Cs₂Rb₄O (I4/mmm, #139) by r2SCAN, from the optical spectrum → free-carrier plasma energy 2.27 eV
TiTa₂W (F-43m, #216) by DFT (r2SCAN) → magnetic moment per atom 0.00 μ_B/atom
LiSrO (P4/nmm, #129) by DFT (r2SCAN) → G-modulus 30 GPa, modulus of elasticity 75 GPa
LiAl₃P₂S₂ (P-4m2, #115) by DD-RSH-CAM → theoretical band gap Eg 3.39 eV
Ag₂BeSiS₄ (I-42m, #121) by hybrid DFT (HSE06) → theoretical band gap Eg 2.71 eV
Cu6AgAu6 (I4/mmm) by DFT (r2SCAN) → mean atomic volume 14.7 Å³ per atom
SrLaC₄ (P2/c, #13), (111) surface plane by DFT (r2SCAN) → surface formation energy 0.59 J/m^2
NaAuS (C2/m, #12) by DFT (r2SCAN) → magnetic moment per atom 0.00 μ_B/atom
SiS₂ (I4₁/a, #88) by hybrid DFT (HSE06) → theoretical band gap Eg 4.33 eV
CrRu (Pmma, #51) by DFT (r2SCAN) → maximum local magnetic moment 2.38 μB, μ_0M_s 0.00 T, abs(P(EF)) 0.00 %, FM stabilisation energy against the most favourable competing order -28 meV per magnetic atom
BaWNF₅ (P2₁, #4) by hybrid DFT (HSE06) → static relative permittivity 6.9
RuBr₂ (P-3m1, #164) by rev-vdW-DF2 → crystal density 6.32 g/cc, energy above the convex hull of competing phases 184 meV atom⁻¹
Zn₂HfTiN₄ (Pc, #7), temperature: 300 by hybrid DFT (HSE06) → component of the lattice thermal conductivity tensor along c at 300 K (DFT-HSE06, BTE) 19.42 W m⁻¹ K⁻¹
CoNi₂Si₆ (C2/c, #15) by DFT-PBEsol → magnetic moment per atom 0.00 μ_B/atom
TaB (I4₁/amd, #141), (001) surface plane by DFT (r2SCAN) → workfunction 4.87 eV [experimental value: TaB (Cmcm): work function = 2.89 eV]
Pt₂GeP₂S (P2₁, #4), temperature: 300 by hybrid DFT (HSE06) → component of the lattice thermal conductivity tensor along c at 300 K (DFT-HSE06, BTE) 44.78 W m⁻¹ K⁻¹
AlSbO₄ (Cmm2, #35), gap: G0W0, wavelength: 589, thickness: 500 by r2SCAN with independent particles and G0W0's gap, at 589 nm → index of refraction at λ = 589 nm (if hν is below the direct bandgap) 1.86, optical birefringence at λ = 589 nm (provided ħω is below the direct bandgap) 0.081
RuW₂Te₄ (P-1, #2), (100) surface plane by r2SCAN+rVV10 → surface formation energy 0.42 J/m^2
HgSnS (P21/m) by DFT (r2SCAN) → daylight transmittance at a film thickness of 10 nm 26 %, plasmonic FOM (−Re ε/Im ε) at 633 nm 0.00, R(633 nm) 48 %, polarization-dependent reflectance difference (633 nm) 15 points, redness minus yellowness (a* − b*) -3.0
BiGaO₃ (R3c, #161) by hybrid DFT (HSE06) → ε_inf 5.10, lowest optical phonon frequency ω_opt(Γ) 76 cm-1, highest zone-centre phonon wavenumber with the longitudinal-optical (LO) correction 702 cm-1
TiTa₁₄V₃C₉ (P3, #143) by DFT (r2SCAN) → bulk modulus K 257 GPa
MgHfPt₂Sb₂ (I-42d, #122) by DFT (r2SCAN) → bulk modulus K 123 GPa
Zn2Ni3O8 (C2/m) by strained cells' stresses (r2SCAN+U) → longitudinal modulus used as AMSET input 248 GPa
Sr₂Th₅V₈O₃₂ (P-4, #81) by DFT (r2SCAN) → G-modulus 49 GPa, modulus of elasticity 131 GPa